Computed values

Q: What does DFT (PBEsol) give for trigonal NaLi₂H₃ [P3̄m1] (+2% [112̄0] uniaxial strain, lateral dimensions fixed)?
A: The mean distance to the nearest neighbour is 2.108 Å, the shortest distance from Li to its first shell of neighbours is 2.071 Å and the longest distance from Li to its first shell of neighbours is 2.105 Å.

Task: estimate the DFT (PBEsol) result for rhombohedral AgLaO₂ [R3̄m] (constrained to the NaLaO₂ lattice).
Answer: mean distance to the nearest neighbour 2.469 Å and mean distance from the Ag site to its 6 nearest neighbours 2.629 Å

Task: estimate the DFT (PBEsol) result for tetragonal Ba₂ZrPbO₆ [I4/m] (+1.6% equibiaxial strain in (001), other strain components zero).
Answer: energy relative to the unstrained cell 6.593 meV/atom and mean in-plane stress, positive in tension 4.618 GPa

Q: What does DFT (r2SCAN) give for coesite (SiO₂)?
A: The shortest distance from Si to its first shell of neighbours is 1.599 Å and the longest distance from Si to its first shell of neighbours is 1.625 Å.

Q: What does DFT (PBEsol) give for tetragonal HfZrSe₄ [I4̄m2] (-3% [001] uniaxial strain) (remark: without LO-TO splitting)?
A: The highest zone-center phonon frequency is 214 cm⁻¹.

Q: What does PET-MAD-S 1.6 (machine-learned potential) give for hexagonal Mg₂MoN₂I [P6̄m2] (remark: doubtful: it relaxed to a cell whose proportions differ from the given one's by over 8%)?
A: The formation energy is -0.37 eV per atom.

Task: estimate the DFT (PBEsol) result for monoclinic SnGe₃O₈ [C2].
Answer: calculated smallest direct gap 2.753 eV

Q: What does DFT (PBE) give for 8H-ZnS (P63mc configuration 1 prior to optimization)?
A: The static dielectric constant is 9.3.
Experimentally, ZnS (phase not stated) has a static permittivity of 8.4.